crystal & symmetry & theory & result \\
\hline
KNi$_2$O$_4$ & P$\bar{1}$ & r²SCAN+U & electron mass (at 18° from the normal to the bc plane) 0.95 m_e; electron mass (at 18° from b) 2.1 m_e; electron mass (at 2° from the normal to the ab plane) 6.4 m_e \\
NH4In(C2O4)2·2H2O & P6222 & r²SCAN+rVV10 & electron mass (in the ab plane) 11 m_e; electron mass (along c) 11 m_e \\
FeIn$_2$Te$_4$ & I$\bar{4}$2m & r²SCAN+rVV10 & electron mass (in the ab plane) 0.42 m_e; electron mass (along c) 0.38 m_e \\
UTl2KI6 & #146 & r²SCAN+U & electron mass (in the ab plane) 4.1 m_e; electron mass (along c) 1.8 m_e \\
Rb$_2$TeF$_7$ & C2/c & r2SCAN & electron mass (along b) 7.0 m_e; electron mass (at 17° from the normal to the bc plane) 28 m_e; electron mass (at 17° from c) 33 m_e \\
Tl2Ag2SnTe4 & Fmm2 & r²SCAN+rVV10 & electron mass (along c) 0.21 m_e; electron mass (along a) 0.24 m_e; electron mass (along b) 0.29 m_e \\
Ho$_3$(SeO$_3$)$_4$F & P6$_3$mc & r2SCAN & electron mass (in the ab plane) 20 m_e; electron mass (along c) 4.7 m_e \\
LiYW$_2$O$_8$ & P2/c & r2SCAN & electron mass (along b) 3.5 m_e; electron mass (at 9° from the normal to the bc plane) 4.8 m_e; electron mass (at 9° from c) 11 m_e \\